{"formula": "hydroxylated α-cristobalite SiO2(101) (single silanols, 4.9 OH/nm²)", "case": "reaction O-H* + TiCp(NMe2)3 → O-Ti(C5H5)(NMe2)2* + HNMe2 (first ligand exchange), 1.63 nm² surface cell", "xc": "HSE06-D3(BJ)//r2SCAN+rVV10", "remark": "the saddle covers only a later part of the step", "theoretical thin-slab band gap with surface states for the activated complex [eV]": 3.83}
{"formula": "H-saturated Si(001)-(2×1) surface", "case": "reaction CH3(g) + H* → CH4(g) (abstraction by a radical) at a surface Si atom, 2.36 nm² surface cell", "xc": "HSE06-D3(BJ)//r2SCAN+rVV10", "remark": "its k-points omit Γ, so the gap may be too wide", "theoretical thin-slab band gap including surface states before the reaction [eV]": 2.41, "E_HOMO (slab, vs. vacuum, before reaction) [eV]": -5.62, "lowest unoccupied energy level of the starting slab with respect to vacuum [eV]": -3.21, "theoretical thin-slab band gap with surface states for the activated complex [eV]": 2.31, "theoretical E_gap (thin slab, incl. surface states, after reaction, any gas product removed) [eV]": 1.57, "E_HOMO − E_vac of the slab after the reaction step with any gaseous product removed [eV]": -5.33}
{"formula": "germanium (100) surface in the 2×1 reconstruction with one hydrogen atom at each end of every dimer", "case": "etch step (*Ge)2(*GeH)Ge(OH) + H2O(g) → (*Ge)2Ge(OH)2 + *GeH2 (H2O breaking the Ge-Ge dimer bond), 1.28 nm² supercell", "xc": "r2SCAN+rVV10", "remark": "its k-points omit Γ, so the gap may be too wide", "theoretical band gap of the thin slab before the reaction step, including surface states [eV]": 1.39, "theoretical electronic band gap of the thin slab in the transition structure, with surface states included [eV]": 1.42, "theoretical thin-slab band gap including surface states with the products adsorbed [eV]": 1.47}
{"formula": "β-Si3N4(0001) surface with 6.0 NH2/nm² and 6.0 NH/nm²", "case": "reaction N-H* + YCp3 → N-Y(C5H5)2* + CpH (first ligand exchange), 1.50 nm² surface cell", "xc": "r2SCAN+rVV10", "theoretical E_gap (thin slab, incl. surface states, after reaction, any gas product removed) [eV]": 2.45}
{"formula": "Si0.5Ge0.5(100)-(2×1), with one Cl on each dimer atom", "case": "etch step (*Ge)2(*GeCl)SiCl + H(g) → (*Ge)2SiHCl + *GeCl• (H• breaking the Si-Ge dimer bond, from the Si side), at a site with one Si that starts bonded to Cl at 2.04, Ge at 2.38, Ge at 2.39 and Ge at 2.46 Å, whose 2.46 Å bond breaks, 1.22 nm² cell", "xc": "HSE06-D3(BJ)//r2SCAN+rVV10", "remark": "its k-points omit Γ, so the gap may be too wide; one random arrangement of the alloy", "theoretical band gap of the thin slab before the reaction step, including surface states [eV]": 1.89, "HOMO level of the slab before the etch step (E_vac = 0) [eV]": -6.59, "pre-reaction lowest unoccupied energy level of the slab with respect to vacuum [eV]": -4.69, "theoretical thin-slab band gap including surface states with the products adsorbed [eV]": 1.35}